Simulation summary

crystal, symmetry, case, method, remark, result
MgGaAlSe3Te, "P1, triclinic", -, HSE06, -, bulk elastic modulus 36 GPa
Cd5HgS3Se3, "Cm, monoclinic", "neutral mercury-on-cadmium antisite defect (HgCd) (site 2 of 5), 36-atom supercell", CAM-B3LYP, -, calculated largest energy gap near the Fermi level 4.093 eV; calculated highest occupied to lowest unoccupied eigenvalue gap 4.093 eV
Pt5NiP, "P4/mmm, tetragonal", "copper dopant on a nickel site (CuNi), site fraction 1/4", r2SCAN, -, electronic density of states near the Fermi level (within about 0.4 eV) 0.698 states/eV per atom; electron spin polarization in an energy window around EF -24.52 %; highest spin magnetic moment among all atomic sites 1.270 μB
WAl3, Pmm2, "neutral Al vacancy (site 1 of 3), 32-atom cell, Al-rich", optB86b-vdW, doubtful: it includes the strain energy of another functional's geometry, energy of formation 1.10 eV
Sc3TiIr4, P4/mmm, "(110) surface, 6.6 Å film", HSE06, -, calculated band gap 0.00 eV
SrAlO3, "Pm-3m, cubic", -, HSE06, -, electronic density of states near the Fermi level (within about 0.4 eV) 0.502 states/eV per atom; shear modulus (VRH average) 85.23 GPa; E_VRH 218.6 GPa; elastic stiffness c11 278.7 GPa; elastic stiffness c12 111.8 GPa; elastic stiffness c44 86.45 GPa
TaWS4, "R3m, rhombohedral", "bismuth dopant on a sulfur site (BiS) (site 4 of 4), site fraction 1/16", LDA, doubtful: it includes the strain energy of another functional's geometry, substitution energy 2.27 eV
Gd2CuS2Te2O14, P-1, "neutral O vacancy (site 1 of 7), 42-atom cell", HSE06, doubtful, calculated largest energy gap near the Fermi level 3.865 eV